First-principles data

DFT (r2SCAN) run on Al1 Hf1 N1 Zr2 (space group Cmcm) finished: mean Zr–neighbor distance (2 nearest neighbors) = 2.261 Å
DFT (r2SCAN) run on Co2 Hf5 Zr1 (space group Cm) finished: mean Zr–neighbor distance (2 nearest neighbors) = 2.560 Å, mean Hf–neighbor distance (2 nearest neighbors) = 2.568 Å
DFT (r2SCAN) run on Hf2 O1 Zr1 (space group C2) finished: mean Zr–neighbor distance (2 nearest neighbors) = 2.274 Å, mean Hf–neighbor distance (2 nearest neighbors) = 2.238 Å